Calculated properties

When Ga$_{7}$S$_{10}$ in No. 155 is calculated with r2SCAN meta-GGA, the maximum phonon frequency is 418 cm^-1, the frequency of the uppermost LO branch as q → 0 is 418 cm^-1, the ⟨ω$_{ph}$⟩ is 228 cm^-1, the Debye temperature Θ$_{D}$ based on the mean phonon frequency ⟨ω⟩ is 436 K, the max. phononic bandgap width is 37 cm^-1 and the zero-point energy correction is 42.3 meV atom⁻¹.
When holes in SrLa$_{2}$WO$_{7}$ in No. 14 is calculated with HSE06+SOC (remark: The holes are so heavy that they may hop rather than move in bands, which the calculation assumes), the Seebeck coefficient at 300 K and a carrier concentration of 1e+18 cm⁻³ is 713 uV/K, the Seebeck coefficient at 300 K and a carrier concentration of 1e+19 cm⁻³ is 515 uV/K, the Seebeck coefficient at 300 K and a carrier concentration of 1e+20 cm⁻³ is 319 uV/K and the Seebeck coefficient at 300 K and a carrier concentration of 1e+21 cm⁻³ is 142 uV/K.
When electrons in NaCu$_{3}$Te$_{2}$ in No. 166 is calculated with HSE06+SOC, the Seebeck coefficient at 300 K and a carrier concentration of 1e+18 cm⁻³ is -231 uV/K, the Seebeck coefficient at 300 K and a carrier concentration of 1e+19 cm⁻³ is -82 uV/K and the Seebeck coefficient at 300 K and a carrier concentration of 1e+20 cm⁻³ is -83 uV/K.
When RbSmP$_{4}$O$_{12}$ in No. 15 is calculated with r2SCAN meta-GGA, the wavenumber of the highest-lying longitudinal polar phonon is 1353 cm^-1.
We ran HSE06+SOC on holes in Ba$_{4}$Se$_{3}$S in No. 166 and found that its Seebeck coefficient at 300 K and a carrier concentration of 1e+18 cm⁻³ is 524 uV/K, its Seebeck coefficient at 300 K and a carrier concentration of 1e+19 cm⁻³ is 329 uV/K, its Seebeck coefficient at 300 K and a carrier concentration of 1e+20 cm⁻³ is 155 uV/K and its Seebeck coefficient at 300 K and a carrier concentration of 1e+21 cm⁻³ is 74 uV/K.
When BaAu$_{2}$GeS$_{4}$ in No. 23 is calculated with r2SCAN meta-GGA, the powder SHG coefficient is 11.9 pm/V, the largest nonlinear optical coefficient d with fundamental and second harmonic polarised in the same direction is 16.2 pm/V and the Miller's ratio is 0.082 pm/V.
When Hg2SnSe4 in I-4 is calculated with HSE06+SOC, the S$_{undoped}$(600 K) with DOS scattering is -770 uV/K and the S$_{undoped}$(900 K) with DOS scattering is -511 uV/K.
We ran HSE06+SOC on holes in scheelite-type KIO$_{4}$ (remark: The holes are so heavy that they may hop rather than move in bands, which the calculation assumes) and found that its (S²σ/τ)_max at T = 300 K is 13 ×10¹⁰ W/(m K² s), its (S²σ/τ)_max at T = 600 K is 14 ×10¹⁰ W/(m K² s) and its (S²σ/τ)_max at T = 900 K is 15 ×10¹⁰ W/(m K² s).